- AlN (aluminum nitride), hafnium substitutional on aluminum, charge 0, spin 1/2, about Cs symmetry, nucleus: Al with 4 N at 1.87 to 1.90 Å, 5.27 Å from the atom with the most spin: DD-PBE0 on HSE06 geometries (remark: the isotropic part lacks core polarization) ²⁷Al isotropic hyperfine coupling constant 17.5 MHz, ²⁷Al dipolar hyperfine coupling b (A_∥ = a_iso + 2b) 0.94 MHz
- theta-aluminium oxide, hydrogen interstitial next to a hafnium substitutional on aluminum, charge -1, spin 1/2, on the Al site with 6 O at a mean 1.93 Å, about Cs symmetry, nucleus: Al with 4 O at 1.77 to 1.86 Å, 2.88 Å from the atom with the most spin: DD-PBE0 on HSE06 geometries (remark: the isotropic part lacks core polarization) ²⁷Al isotropic hyperfine coupling constant 188 MHz, ²⁷Al dipolar hyperfine coupling b (A_∥ = a_iso + 2b) 16.4 MHz